{"compound": "amorphous MoO3 with 4.1 OH per nm² (a model of molybdenum's native oxide), carrying the product of O-H* + Ru(acac)3 → O-Ru(acac)2* + Hacac", "system": "reaction Ru(acac)2* + H2 → RuH(acac)* + Hacac, surface cell area 1.46 nm²", "method": "r²SCAN+rVV10", "remark": "one patch of a glass that a learned potential made; the precursor's own reaction is doubtful", "d_TS(H–O) of the bond formed in the reaction [Å]": 2.17, "d_TS(Ru–H) of the bond formed in the reaction [Å]": 1.94, "H-H separation in the transition state, bond broken in the reaction [Å]": 0.78, "Ru-O interatomic distance at the TS geometry (shorter of two bonds broken in the reaction) [Å]": 2.02, "ruthenium–oxygen distance in the transition state for the longer of the two such bonds broken in the reaction [Å]": 2.47, "lower bound on the imaginary frequency along the reaction coordinate at the transition state [cm⁻¹]": 138}
{"compound": "non-crystalline RuO2 skin on Ru(0001) carrying 3.8 OH groups per nm² (native oxide of ruthenium, modelled)", "system": "reaction RuCp2 → C10H9Ru* + H* (by C-H scission; RuCp2 = bis(cyclopentadienyl)ruthenium), surface cell area 1.57 nm²", "method": "r²SCAN+rVV10", "remark": "one patch of a glass that a learned potential made", "d_TS(H–O) of the bond formed in the reaction [Å]": 1.22, "d_TS(C–H) of the bond cleaved in the reaction [Å]": 1.42, "lower bound on the imaginary frequency along the reaction coordinate at the transition state [cm⁻¹]": 1399}
{"compound": "TiN(111) with the next layer's N sites all occupied by O, H on one in three O, and the product of MoO2Br2 reacting at O-H* to give O-MoO2Br* and HBr", "system": "reaction MoO2Br* + H2 → MoHOBr(OH)*, surface cell area 0.93 nm²", "method": "r²SCAN+rVV10", "remark": "other bonds change too; the reference surface relaxed to a lower form", "d_TS(H–O) of the bond formed in the reaction [Å]": 1.30, "d_TS(Mo–H) of the bond formed in the reaction [Å]": 1.88, "H-H separation in the transition state, bond broken in the reaction [Å]": 0.98, "lower bound on the imaginary frequency along the reaction coordinate at the transition state [cm⁻¹]": 1276, "zero-point energy correction to the transition-state energy relative to the separated reactants [eV]": 0.09}
{"compound": "NH2/NH-terminated amorphous Si3N4 (4.3 NH2/nm², 4.3 NH/nm²)", "system": "reaction N-H* + Cu(dmap)2 → N-Cu(dmap)* + Hdmap (Cu(dmap)2 = bis(1-dimethylamino-2-propoxo)copper), surface cell area 2.33 nm²", "method": "r²SCAN+rVV10", "remark": "one patch of a glass that a learned potential made; the slab has a lower form", "d_TS(H–O) of the bond formed in the reaction [Å]": 1.09, "d_TS(Cu–N) of the bond formed in the reaction [Å]": 2.14, "d_TS(N–H) of the bond cleaved in the reaction [Å]": 1.50, "d_TS(Cu–O) of the bond cleaved in the reaction [Å]": 2.18, "d_TS(Cu–N) of the bond cleaved in the reaction [Å]": 2.07, "lower bound on the imaginary frequency along the reaction coordinate at the transition state [cm⁻¹]": 188}
{"compound": "methylated amorphous SiO2 with 2.8 Si-CH3/nm² and 1.4 OH/nm² (model of SiOCH)", "system": "reaction O-H* + Ni(dmap)2 → O-Ni(dmap)* + Hdmap (Ni(dmap)2 = bis(1-dimethylamino-2-propoxo)nickel), surface cell area 1.45 nm²", "method": "r²SCAN+rVV10", "remark": "one patch of a glass that a learned potential made; the slab may have a lower form", "d_TS(H–O) of the bond formed in the reaction [Å]": 1.24, "d_TS(Ni–O) of the bond formed in the reaction [Å]": 2.69, "d_TS(O–H) of the bond cleaved in the reaction [Å]": 1.17, "d_TS(Ni–O) of the bond cleaved in the reaction [Å]": 1.98, "d_TS(Ni–N) of the bond cleaved in the reaction [Å]": 2.08, "lower bound on the imaginary frequency along the reaction coordinate at the transition state [cm⁻¹]": 278}
{"compound": "a-Al2O3 slab with 7.2 surface OH per nm²", "system": "reaction C10H23OSi* + H2 → C10H24OSi + H* at a full inhibitor layer of (dimethylamino)dimethyl(octyl)silane (bound by SiMe2(nOct)(NMe2) + H* → SiC10H23* + C2H7N; 2.7 per nm²), surface cell area 1.11 nm²", "method": "r²SCAN+rVV10", "remark": "crowded by its periodic images; one patch of a glass that a learned potential made; the slab has a lower form", "d_TS(H–O) of the bond formed in the reaction [Å]": 1.10, "d_TS(H–Al) of the bond formed in the reaction [Å]": 1.85, "H-H separation in the transition state, bond broken in the reaction [Å]": 1.20, "d_TS(O–Al) of the bond cleaved in the reaction [Å]": 2.02, "lower bound on the imaginary frequency along the reaction coordinate at the transition state [cm⁻¹]": 628, "zero-point energy correction to the transition-state energy relative to the separated reactants [eV]": 0.12}
{"compound": "amorphous WO3 with 4.1 OH per nm² (a model of tungsten's native oxide), carrying the product of O-H* + RuCpEt(CO)2 → O-Ru(C5H5)(CO)2* + C2H6", "system": "reaction Ru(C5H5)(CO)2* + H2 → RuH(C5H5)(CO)2* + H* (with that H on an atom that held the fragment, and then RuC7H6O2 leaves to the gas), surface cell area 1.46 nm²", "method": "r²SCAN+rVV10", "remark": "one patch of a glass that a learned potential made; the precursor's own reaction is doubtful", "d_TS(H–O) of the bond formed in the reaction [Å]": 2.08, "d_TS(Ru–H) of the bond formed in the reaction [Å]": 2.37, "H-H separation in the transition state, bond broken in the reaction [Å]": 0.76, "lower bound on the imaginary frequency along the reaction coordinate at the transition state [cm⁻¹]": 282, "zero-point energy correction to the transition-state energy relative to the separated reactants [eV]": 0.07}